formula	symmetry	theory	E_form [eV per atom]
SrMg₂P₂	P3̄m1	LAK	-1.12